Calculated properties

At the r2SCAN level, ScMgB (R-3m) shows a net spin moment of 0.1 μB per atom.
At the r2SCAN level, CuK$_2$Cl$_2$F$_2$ (Cmce, no. 64) shows a net spin moment of 0.1 μB per atom.
According to r²SCAN+U, Np$_2$TlRb$_2$O$_7$ (P$\bar{1}$, no. 2) has a net spin moment of 0.0 μB per atom.
According to r2SCAN, Ti4Co3Zn (Pmmm) has a net spin moment of 0.3 μB per atom.